cubic aluminium arsenide (AlAs) [F-43m], uniaxial tension along [100] superimposed on a constant hydrostatic pressure of 8 GPa, other stress components relaxed, stress and strain relative to the hydrostatic state by r²SCAN → Al-As bond length (most elongated bond of this type) under a tensile strain of 0% 2.387 angstrom, Al-As bond length (most elongated bond of this type) under a tensile strain of 1% 2.389 angstrom, Al-As bond length (most elongated bond of this type) under a tensile strain of 2.5% 2.392 angstrom, Al-As bond length (most elongated bond of this type) under a tensile strain of 5% 2.399 angstrom, Al-As bond length (most elongated bond of this type) under a tensile strain of 7.5% 2.408 angstrom, Al-As bond length (most elongated bond of this type) under a tensile strain of 10% 2.418 angstrom